Calculated properties

r2SCAN+rVV10//rev-vdW-DF2 gives BH3* → BH2* + H* on Mo(321) precovered with 3.0 (CH3)3CN/nm² (1.67 nm² cell) (remark: the same calculation in rev-vdW-DF2 missed its lab check on clean surfaces' barriers; the layer has a lower arrangement that the search missed; counts from the reactant's rearranged layer; the search may have missed a lower arrangement of the layer; the clean surface's cell may differ in width) a transition-state energy relative to that on the clean surface, both referenced to the gas phase of -0.27 eV.

r2SCAN+rVV10//rev-vdW-DF2 predicts that the reaction Ir(MeCp)(cod)* + O* → Ir(cyclo[C(CH2)CHCHCHCH])(cod)* + OH* on Ir(111) precovered with 7.4 O per nm² (1.61 nm² cell, cod: 1,5-cyclooctadiene) (remark: the same calculation in rev-vdW-DF2 missed its lab check on clean surfaces' barriers; the barrier may be too high, as the path starts above the reactants' lowest state; it binds differently on the clean surface; the clean surface's cell may differ in width) has a transition-state energy relative to that on the clean surface, both referenced to the gas phase of 0.95 eV.

RPBE//rev-vdW-DF2 predicts that the reaction Co(acac)3* → Co(CH3C(O)CHC(CH2)O)(acac)2* + H* on Co/Si-terminated CoSi(100) precovered with 5.1 Cl per nm² (1.56 nm² cell, acac: acetylacetonate) (remark: it binds differently on the clean surface) has a transition-state energy relative to that on the clean surface, both referenced to the gas phase of 3.68 eV.

r2SCAN+rVV10//rev-vdW-DF2 predicts that the reaction Ni(CH2CHCH2)(Cp)* → Ni(CH2CHCH)(Cp)* + H* on Ni/Si-terminated NiSi(111) precovered with 1.7 CH2CHCH2 per nm² (1.16 nm² cell) (remark: the same calculation in rev-vdW-DF2 missed its lab check on clean surfaces' barriers; the clean surface was searched harder than the layer; it binds differently on the clean surface) has a transition-state energy relative to that on the clean surface, both referenced to the gas phase of 0.00 eV.

optB88-vdW//rev-vdW-DF2 gives the reaction Ru(cymene)(tmm)* → Ru(CH2C(CH)CH2)(cymene)* + H* on Ru(0001) precovered with 3.8 NH per nm² (1.59 nm² cell, cymene: p-cymene, tmm: trimethylenemethane) (remark: the same calculation in rev-vdW-DF2 missed its lab check on clean surfaces' barriers; the clean surface's value is doubtful) a transition-state energy relative to that on the clean surface, both referenced to the gas phase of 0.74 eV.

rev-vdW-DF2 predicts that the reaction Cu(hfac)2* + H* → Cu(hfac)* + Hhfac* on Al-terminated θ-CuAl2(001) precovered with 10.9 H per nm² (1.83 nm² cell, Hhfac: hexafluoroacetylacetone (enol), hfac: hexafluoroacetylacetonate) (remark: this method missed its lab check on clean surfaces' barriers; the surface itself rearranges; the layer rearranges into a higher form than its reference, and a lower one may exist; only an estimate, as no saddle converged; the clean surface's cell may differ in width; it binds differently on the clean surface) has a transition-state energy relative to that on the clean surface, both referenced to the gas phase of 1.27 eV.

rev-vdW-DF2 gives the dissociation of adsorbed CH3CH(CH3)OH into adsorbed CH3CH(CH3)O and H on Rh(111) with 1.9 preadsorbed Cp ligands per nm² (1.57 nm² cell) (remark: this method missed its lab check on clean surfaces' barriers; the clean surface's cell may differ in width) a transition-state energy relative to that on the clean surface, both referenced to the gas phase of -0.08 eV.

rev-vdW-DF2 gives the reaction SiHCl3* → SiCl3* + H* on Ru/Si-terminated CsCl-type RuSi(110) precovered with 6.2 CO per nm² (0.97 nm² cell) (remark: this method missed its lab check on clean surfaces' barriers; the clean surface's value is doubtful; DFT didn't follow the whole path) a transition-state energy relative to that on the clean surface, both referenced to the gas phase of 0.17 eV.

RPBE//rev-vdW-DF2 predicts that the reaction Al(C2H5)3* → Al(C2H5)2* + C2H5* on Al/Sc-terminated Al3Sc(111) precovered with 2.5 Me-amd per nm² (2.03 nm² cell, Me-amd: N,N'-dimethylacetamidinate) (remark: the layer rearranges into a higher form than its reference, and a lower one may exist; the clean surface's cell may differ in width) has a transition-state energy relative to that on the clean surface, both referenced to the gas phase of 1.48 eV.

RPBE//rev-vdW-DF2 predicts that the reaction NiCp(NO)* → Ni(Cp)* + NO* on Al/Ni-terminated NiAl(110) precovered with 22.4 Ni per nm² (0.94 nm² cell) (remark: the surface itself rearranges; the layer rearranges into a higher form than its reference, and a lower one may exist; it binds differently on the clean surface) has a transition-state energy relative to that on the clean surface, both referenced to the gas phase of -1.85 eV.

RPBE//rev-vdW-DF2 predicts that Cl elimination from adsorbed NiCl2 to adsorbed NiCl on Si-terminated NiSi2(111) already carrying 8.7 Cl/nm² (1.15 nm² cell) (remark: the saddle has no imaginary mode on a rigid slab; the surface itself rearranges) has a transition-state energy relative to that on the clean surface, both referenced to the gas phase of 3.99 eV.

rev-vdW-DF2 predicts that chlorine loss from adsorbed Ti(CH3)Cl3 (Ti(CH3)Cl3* → Ti(CH3)Cl2* + Cl*) on the Si-terminated C54-TiSi2(111) slab carrying 3.7 preadsorbed N(CH3)2/nm² (1.36 nm² cell) (remark: this method missed its lab check on clean surfaces' barriers; the barrier may be far too high, as the path may not begin at the reactant's lowest pose; the saddle has no imaginary mode on a rigid slab; the surface itself rearranges; the layer rearranges into a higher form than its reference, and a lower one may exist; it binds differently on the clean surface) has a transition-state energy relative to that on the clean surface, both referenced to the gas phase of 1.07 eV.

RPBE//rev-vdW-DF2 gives the dissociation of adsorbed SiH3CH3 into adsorbed CH3 and SiH3 on Si-terminated TaSi2(10-12) with 7.9 preadsorbed Br atoms per nm² (1.53 nm² cell) (remark: the layer has a lower arrangement that the search missed; the surface itself rearranges; the layer rearranges into a higher form than its reference, and a lower one may exist; may include a further rebuilding of the surface; the clean surface's value is doubtful) a transition-state energy relative to that on the clean surface, both referenced to the gas phase of 3.94 eV.

optB88-vdW//rev-vdW-DF2 gives SiH3N(CH3)2* splitting into N(CH3)2* and SiH3* on the (112) facet of tetragonal WSi2, Si-terminated, with 4.8 CH3 per nm² preadsorbed (1.24 nm² cell) (remark: the same calculation in rev-vdW-DF2 missed its lab check on clean surfaces' barriers; the layer rearranges into a higher form than its reference, and a lower one may exist; it binds differently on the clean surface) a transition-state energy relative to that on the clean surface, both referenced to the gas phase of 1.37 eV.